Computed values

We ran RPA@PBEsol on NiPd2Fe [#123] (remark: doubtful: it includes the strain energy of another functional's geometry) and found that its mixing enthalpy with respect to Pm-3m Ni3Fe and Pm-3m Pd3Fe is -5.727 meV/atom.